DFT results

α-cristobalite SiO₂(101) at a hydroxyl coverage of 4.9 nm⁻² (one OH per silanol Si), reaction O-H* + Ti(OtBu)4 → O-Ti(OtBu)3* + tBuOH (first ligand exchange), 1.63 nm² cell | HSE06-D3(BJ)//r2SCAN+rVV10 with a ωB97M-V cluster correction (remark: r2SCAN+rVV10 missed its lab check on barriers) | ΔE‡ relative to the adsorbed reactants 0.55 eV | TS energy relative to isolated reactants -0.79 eV | E(TS) − E(adsorbed products) 0.27 eV | maximum rise in energy from any state to a later one on the full reaction and desorption profile 0.55 eV